First-principles data

At the DFT (r2SCAN) level, an O atom (bonded to 3 In and 1 Zn at 1.96 to 2.19 Å) in amorphous 2:1:2 indium-gallium-zinc oxide (pristine, quenched model 6) (remark: such values missed their lab check; a learned potential made the glass) shows a quadrupole coupling C_Q of ¹⁷O of 1.97 MHz and a field-gradient asymmetry η of 0.74.
At the HSE06 on r²SCAN geometries level, an O atom (neighbours Ga at 1.85 Å (which has 5 O), Ga at 1.92 Å (4 O), Ga at 1.96 Å (4 O); 2.35 Å from the defect) at an O vacancy holding one H (charge -1; as H on metal; the missing O was bonded to 3 Ga; nearest metals Ga at 1.5 Å, Ga at 1.7 Å, Ga at 2.0 Å, Ga at 3.1 Å and Ga at 3.3 Å) in amorphous Ga2O3 (remark: such values missed their lab check; a learned potential made the glass; metals trap two of the electrons) shows a quadrupole coupling C_Q of ¹⁷O of 5.75 MHz and a field-gradient asymmetry η of 0.43.
According to HSE06 on r²SCAN geometries, an O atom (bonded to 4 In at 2.19 to 2.34 Å) in amorphous In-Zn mixed oxide with a molar In-to-Zn ratio of 5:1 (pristine, quenched model 4) (remark: such values missed their lab check; a learned potential made the glass) has a quadrupole coupling C_Q of ¹⁷O of 2.17 MHz.
At the DFT (r2SCAN) level, an O atom (bonded to 2 In and 1 Zn; 3.88 Å from the defect) at interstitial H (charge -1; as H on metal; nearest metals Zn at 1.7 Å, Zn at 1.7 Å, Zn at 2.9 Å, Zn at 3.1 Å and Zn at 3.2 Å) in amorphous In-Zn mixed oxide with a molar In-to-Zn ratio of 1:5 (remark: such values missed their lab check; a learned potential made the glass; usually not the lowest form at this charge) shows a quadrupole coupling C_Q of ¹⁷O of 4.34 MHz and a field-gradient asymmetry η of 0.79.
According to DFT (r2SCAN), an O atom (bonded to 3 In and 1 Zn; 3.02 Å from the defect) at interstitial H (charge -1; as a hydroxyl; nearest metals In at 2.7 Å, In at 2.8 Å, Zn at 2.9 Å, In at 3.2 Å and In at 3.3 Å) in amorphous In-Ga-Zn oxide (In:Ga:Zn = 10:1:1) (remark: such values missed their lab check; a learned potential made the glass; it may ionize in a larger cell; metals trap two of the electrons, and in HSE06 such forms are almost never as stable as charge +1) has a quadrupole coupling C_Q of ¹⁷O of -1.28 MHz and a field-gradient asymmetry η of 0.55.
At the DFT (r2SCAN) level, an O atom (bonded to 1 In, 1 Ga and 1 Zn; to 2 In, 1 Ga and 1 Zn without the defect; 3.61 Å from the defect) at an O vacancy (charge +2; the missing O was bonded to 2 In and 1 Zn; nearest metals Zn at 2.2 Å, In at 2.3 Å, In at 2.4 Å, Zn at 2.7 Å and In at 3.0 Å) in amorphous 3:1:2 indium-gallium-zinc oxide (remark: such values missed their lab check; a learned potential made the glass; includes a lasting rearrangement of the glass) shows a quadrupole coupling C_Q of ¹⁷O of 5.58 MHz and a field-gradient asymmetry η of 0.39.
According to HSE06 on r²SCAN geometries, an O atom (bonded to 3 In and 1 Ga; 3.52 Å from the defect) at an O vacancy holding one H (charge +1; as H on metal; the missing O was bonded to 3 In and 1 Ga; nearest metals Ga at 1.9 Å, In at 2.3 Å, In at 2.6 Å, In at 2.7 Å and Ga at 3.6 Å) in amorphous In-Ga mixed oxide with a molar In-to-Ga ratio of 1:1 (remark: such values missed their lab check; a learned potential made the glass) has a quadrupole coupling C_Q of ¹⁷O of 2.26 MHz.
According to HSE06 on r²SCAN geometries, an O atom (bonded to 2 In, 1 Ga and 1 Zn at 1.94 to 2.17 Å) in amorphous 1:4:1 indium-gallium-zinc oxide (pristine, quenched model 4) (remark: such values missed their lab check; a learned potential made the glass) has a quadrupole coupling C_Q of ¹⁷O of -3.02 MHz.
At the DFT (r2SCAN) level, an O atom (bonded to 2 Ga and 1 Zn; 2.72 Å from the defect) at interstitial H (charge -1; as H on metal; nearest metals Zn at 1.7 Å, Ga at 1.7 Å, Zn at 2.5 Å, Ga at 2.9 Å and Ga at 3.1 Å) in amorphous Ga-Zn mixed oxide with a molar Ga-to-Zn ratio of 5:1 (remark: such values missed their lab check; a learned potential made the glass; usually not the lowest form at this charge) shows a quadrupole coupling C_Q of ¹⁷O of -5.49 MHz and a field-gradient asymmetry η of 0.82.
According to DFT (r2SCAN), an O atom (bonded to 2 In and 2 Zn; 3.16 Å from the defect) at an O vacancy holding one H (charge +1; as H on metal; the missing O was bonded to 3 In and 1 Zn; nearest metals In at 2.0 Å, Zn at 2.3 Å, In at 2.4 Å, In at 2.5 Å and Zn at 2.8 Å) in amorphous In-Ga-Zn oxide (In:Ga:Zn = 2:1:3) (remark: such values missed their lab check; a learned potential made the glass) has a quadrupole coupling C_Q of ¹⁷O of -2.13 MHz and a field-gradient asymmetry η of 0.24.
According to HSE06 on r²SCAN geometries, an O atom (bonded to 3 In; 2.75 Å from the defect) at an O vacancy holding two H (charge 0; as two H on metals; the missing O was bonded to 4 In; nearest metals In at 2.2 Å, In at 2.2 Å, In at 2.2 Å, In at 2.4 Å and In at 3.7 Å) in amorphous In-Ga mixed oxide with a molar In-to-Ga ratio of 3:1 (remark: such values missed their lab check; a learned potential made the glass) has a quadrupole coupling C_Q of ¹⁷O of 5.37 MHz.
At the DFT (r2SCAN) level, an O atom (bonded to 2 In and 1 Ga at 1.82 to 2.19 Å) in amorphous 3:1:1 indium-gallium-zinc oxide (pristine, quenched model 7) (remark: such values missed their lab check; a learned potential made the glass) shows a quadrupole coupling C_Q of ¹⁷O of 3.77 MHz and a field-gradient asymmetry η of 0.42.
According to DFT (r2SCAN), an O atom (bonded to 2 Ga and 1 Zn at 1.80 to 1.97 Å) in amorphous 1:2:1 indium-gallium-zinc oxide (pristine, quenched model 8) (remark: such values missed their lab check; a learned potential made the glass) has a quadrupole coupling C_Q of ¹⁷O of 5.55 MHz and a field-gradient asymmetry η of 0.40.
According to HSE06 on r²SCAN geometries, an O atom (bonded to 2 In and 1 Ga at 1.90 to 2.26 Å) in amorphous In-Ga mixed oxide with a molar In-to-Ga ratio of 1:5 (pristine, quenched model 6) (remark: such values missed their lab check; a learned potential made the glass) has a quadrupole coupling C_Q of ¹⁷O of 5.20 MHz.
According to HSE06 on r²SCAN geometries, an O atom (bonded to 2 In and 3 Zn; 3.89 Å from the defect) at interstitial H (charge -1; as a hydroxyl; nearest metals Zn at 2.7 Å, In at 2.7 Å, Zn at 2.8 Å, Zn at 3.1 Å and Zn at 3.1 Å) in amorphous In-Zn mixed oxide with a molar In-to-Zn ratio of 1:2 (remark: such values missed their lab check; a learned potential made the glass; it may ionize in a larger cell; metals trap two of the electrons, and in HSE06 such forms are almost never as stable as charge +1; includes a lasting rearrangement of the glass) has a quadrupole coupling C_Q of ¹⁷O of -2.35 MHz.
According to HSE06 on r²SCAN geometries, an O atom (bonded to 2 Ga and 2 Zn at 1.88 to 2.04 Å) in amorphous 5:1:3 indium-gallium-zinc oxide (pristine, quenched model 6) (remark: such values missed their lab check; a learned potential made the glass) has a quadrupole coupling C_Q of ¹⁷O of 1.73 MHz.
According to HSE06 on r²SCAN geometries, an O atom (neighbours Zn at 1.87 Å (which has 3 O), Zn at 2.02 Å (4 O), Zn at 2.08 Å (4 O), In at 2.26 Å (5 O); 1.49 Å from the defect) at an O vacancy (charge +2; the missing O was bonded to 1 In and 3 Zn; nearest metals Zn at 2.1 Å, Zn at 2.1 Å, In at 2.5 Å, Zn at 2.8 Å and In at 3.3 Å) in amorphous In-Zn mixed oxide with a molar In-to-Zn ratio of 1:3 (remark: such values missed their lab check; a learned potential made the glass; the sign means little, as η is near 1) has a quadrupole coupling C_Q of ¹⁷O of -1.41 MHz and a field-gradient asymmetry η of 0.94.
At the LAK on r²SCAN geometries level, an O atom (bonded to 4 In; 3.68 Å from the defect) at interstitial H (charge -1; as a hydroxyl; nearest metals In at 2.5 Å, In at 2.6 Å, In at 2.8 Å, In at 2.9 Å and In at 3.3 Å) in amorphous In2O3 (remark: such values missed their lab check; a learned potential made the glass; it may ionize in a larger cell; metals trap two of the electrons, and in HSE06 such forms are almost never as stable as charge +1; the sign means little, as η is near 1) shows a quadrupole coupling C_Q of ¹⁷O of -0.95 MHz.
At the HSE06 on r²SCAN geometries level, an O atom (bonded to 1 In, 1 Ga and 2 Zn; 2.69 Å from the defect) at an O vacancy holding one H (charge +1; as H on metal; the missing O was bonded to 2 In, 1 Ga and 1 Zn; nearest metals Ga at 1.9 Å, In at 2.3 Å, Zn at 2.5 Å, In at 2.7 Å and In at 3.9 Å) in amorphous 4:1:1 indium-gallium-zinc oxide (remark: such values missed their lab check; a learned potential made the glass) shows a quadrupole coupling C_Q of ¹⁷O of -3.77 MHz.
According to DFT (r2SCAN), an O atom (bonded to 4 Zn at 1.96 to 2.03 Å) (the 2nd highest in coupling of 3 such) in amorphous Ga-Zn oxide (Ga:Zn = 1:5) (defect-free, quenched sample 7) (remark: such values missed their lab check; a learned potential made the glass) has a quadrupole coupling C_Q of ¹⁷O of -2.32 MHz and a field-gradient asymmetry η of 0.75.
At the DFT (r2SCAN) level, an O atom (bonded to 1 In and 2 Ga; to 1 In, 2 Ga and 1 Zn without the defect; 3.04 Å from the defect) at interstitial H (charge -1; as a hydroxyl; nearest metals Zn at 2.3 Å, Zn at 2.4 Å, In at 2.6 Å, Ga at 2.6 Å and Ga at 2.7 Å) in amorphous In-Ga-Zn oxide (In:Ga:Zn = 2:3:1) (remark: such values missed their lab check; a learned potential made the glass; metals trap two of the electrons, and in HSE06 such forms are almost never as stable as charge +1; includes a lasting rearrangement of the glass) shows a quadrupole coupling C_Q of ¹⁷O of 3.36 MHz and a field-gradient asymmetry η of 0.31.
At the HSE06 on r²SCAN geometries level, an O atom (bonded to 1 In, 2 Ga and 1 Zn; 2.93 Å from the defect) at an O vacancy with one H 2.1 Å away (charge -1; as H on metal; the missing O was bonded to 2 Ga and 1 Zn; the metals nearest to the vacant site are Ga at 1.6 Å, Zn at 1.9 Å, Ga at 1.9 Å, Ga at 2.7 Å and Zn at 3.4 Å) in amorphous 2:1:1 indium-gallium-zinc oxide (remark: such values missed their lab check; a learned potential made the glass; it may ionize in a larger cell; metals trap two of the electrons, and in HSE06 such forms are almost never as stable as charge +1) shows a quadrupole coupling C_Q of ¹⁷O of 2.03 MHz.
According to LAK on r²SCAN geometries, an O atom (bonded to 2 In and 1 Zn; 2.82 Å from the defect) at an O vacancy with one H 2.6 Å away (charge -1; as H on metal; the missing O was bonded to 2 In and 1 Zn; the metals nearest to the vacant site are In at 1.5 Å, In at 1.9 Å, Zn at 3.3 Å, Zn at 3.4 Å and Zn at 3.5 Å) in amorphous InGaZnO4 of low density (5.53 g/cm³) (remark: such values missed their lab check; a learned potential made the glass; the structure isn't a minimum in HSE06; metals trap two of the electrons, and in HSE06 such forms are almost never as stable as charge +1) has a quadrupole coupling C_Q of ¹⁷O of 2.94 MHz.
At the HSE06 on r²SCAN geometries level, an O atom (bonded to 1 In, 1 Ga and 2 Zn at 1.90 to 2.28 Å) in amorphous 5:1:6 indium-gallium-zinc oxide (pristine, quenched model 5) (remark: such values missed their lab check; a learned potential made the glass; the sign means little, as η is near 1) shows a quadrupole coupling C_Q of ¹⁷O of 1.99 MHz.